First-principles data

We ran DFT (r2SCAN) on hexagonal NbP (space group P-6m2) and found that its phonon energy at which the cumulative resistivity at 77 K reaches 50% of its total is 22 meV.
When hexagonal Sc<sub>4</sub>C<sub>2</sub>SbSe (space group P-6m2) is calculated with PBEsol with spin–orbit coupling, the phonon energy at which the cumulative resistivity at 77 K reaches 50% of its total is 5.8 meV.
We ran DFT (r2SCAN) on Ta5Se2 (space group I4/mmm) and found that its phonon energy at which the cumulative resistivity at 77 K reaches 50% of its total is 12 meV.
We ran DFT (r2SCAN) on trigonal Y<sub>2</sub>PdPt<sub>3</sub>Al<sub>2</sub> (space group P3m1) and found that its phonon energy at which the cumulative resistivity at 77 K reaches 50% of its total is 10 meV.
When orthorhombic YZn<sub>3</sub> (space group Pnma) is calculated with DFT (r2SCAN), the phonon energy at which the cumulative resistivity at 77 K reaches 50% of its total is 12 meV.
When tetragonal PdPt<sub>2</sub>Zn<sub>3</sub> (space group P4/mmm) is calculated with DFT (r2SCAN), the phonon energy at which the cumulative resistivity at 77 K reaches 50% of its total is 11 meV.
When tetragonal BaRh<sub>2</sub>Sn<sub>2</sub> (space group I4/mmm) is calculated with PBEsol with spin–orbit coupling, the phonon energy at which the cumulative resistivity at 77 K reaches 50% of its total is 7.3 meV.
We ran DFT (r2SCAN) on hexagonal Ta<sub>2</sub>V<sub>3</sub>Si (space group P6<sub>3</sub>/mmc) and found that its phonon energy at which the cumulative resistivity at 77 K reaches 50% of its total is 14 meV.
We ran DFT (r2SCAN) on orthorhombic Ho<sub>2</sub>NiGe<sub>6</sub> (space group Amm2) and found that its phonon energy at which the cumulative resistivity at 77 K reaches 50% of its total is 10 meV.
When rhombohedral Li<sub>8</sub>Pb<sub>3</sub> (space group R-3m) is calculated with PBEsol with spin–orbit coupling, the phonon energy at which the cumulative resistivity at 77 K reaches 50% of its total is 6.1 meV.
When η-Ti<sub>3</sub>NiAl<sub>2</sub>O is calculated with DFT (r2SCAN), the phonon energy at which the cumulative resistivity at 77 K reaches 50% of its total is 23 meV.
When SnNb3S6 (space group P6322) is calculated with DFT (r2SCAN), the phonon energy at which the cumulative resistivity at 77 K reaches 50% of its total is 19 meV.
We ran PBEsol with spin–orbit coupling on cubic LiNi<sub>2</sub>Sn (space group Fm-3m) and found that its phonon energy at which the cumulative resistivity at 77 K reaches 50% of its total is 7.1 meV.
When orthorhombic Sc<sub>4</sub>P<sub>3</sub>Se (space group Cmmm) is calculated with DFT (r2SCAN), the phonon energy at which the cumulative resistivity at 77 K reaches 50% of its total is 22 meV.
When orthorhombic NbNiP<sub>2</sub> (space group Pnma) is calculated with DFT (r2SCAN), the phonon energy at which the cumulative resistivity at 77 K reaches 50% of its total is 20 meV.
When Y2Au (space group Pnma) is calculated with PBEsol with spin–orbit coupling, the phonon energy at which the cumulative resistivity at 77 K reaches 50% of its total is 9.2 meV.
We ran DFT (r2SCAN) on orthorhombic Sr<sub>3</sub>Mg<sub>6</sub>In<sub>5</sub> (space group Immm) and found that its phonon energy at which the cumulative resistivity at 77 K reaches 50% of its total is 8.4 meV.
We ran DFT (r2SCAN) on Ru5Si3 (space group Pbam) and found that its phonon energy at which the cumulative resistivity at 77 K reaches 50% of its total is 12 meV.
When Ca2YAg3 (space group P4/mmm) is calculated with DFT (r2SCAN), the phonon energy at which the cumulative resistivity at 77 K reaches 50% of its total is 7.7 meV.
When rhombohedral Pd<sub>3</sub>S<sub>8</sub> (space group R-3) is calculated with DFT (r2SCAN), the phonon energy at which the cumulative resistivity at 77 K reaches 50% of its total is 14 meV.
We ran DFT (r2SCAN) on CaZnGe (space group P-6m2) and found that its phonon energy at which the cumulative resistivity at 77 K reaches 50% of its total is 9.3 meV.
When L12 Ni3Ge (space group Pm-3m) is calculated with DFT (r2SCAN), the phonon energy at which the cumulative resistivity at 77 K reaches 50% of its total is 14 meV.
We ran PBEsol with spin–orbit coupling on hexagonal YPtAs (space group P6<sub>3</sub>/mmc) and found that its phonon energy at which the cumulative resistivity at 77 K reaches 50% of its total is 5.5 meV.
We ran DFT (r2SCAN) on hexagonal Hf<sub>5</sub>ZnSb<sub>3</sub> (space group P6<sub>3</sub>/mcm) and found that its phonon energy at which the cumulative resistivity at 77 K reaches 50% of its total is 11 meV.
When TaGa3 (space group I4/mmm) is calculated with PBEsol with spin–orbit coupling, the phonon energy at which the cumulative resistivity at 77 K reaches 50% of its total is 13 meV.
We ran DFT (r2SCAN) on orthorhombic BaPt<sub>2</sub>Ga<sub>4</sub> (space group Immm) and found that its phonon energy at which the cumulative resistivity at 77 K reaches 50% of its total is 9.4 meV.
When ZrSb (space group P213) is calculated with PBEsol with spin–orbit coupling, the phonon energy at which the cumulative resistivity at 77 K reaches 50% of its total is 15 meV.
We ran DFT (r2SCAN) on cubic CoNi<sub>3</sub>Si<sub>8</sub> (space group Pm-3m) and found that its phonon energy at which the cumulative resistivity at 77 K reaches 50% of its total is 16 meV.
We ran PBEsol with spin–orbit coupling on cuprostibite (Cu<sub>2</sub>Sb) and found that its phonon energy at which the cumulative resistivity at 77 K reaches 50% of its total is 11 meV.
We ran DFT (r2SCAN) on MgAu2Ga (space group P63/mmc) and found that its phonon energy at which the cumulative resistivity at 77 K reaches 50% of its total is 8.2 meV.
When rhombohedral Ba<sub>2</sub>PtCu (space group R3m) is calculated with DFT (r2SCAN), the phonon energy at which the cumulative resistivity at 77 K reaches 50% of its total is 7.5 meV.
We ran DFT (r2SCAN) on tetragonal LaRu<sub>2</sub>Ge<sub>2</sub> (space group I4/mmm) and found that its phonon energy at which the cumulative resistivity at 77 K reaches 50% of its total is 12 meV.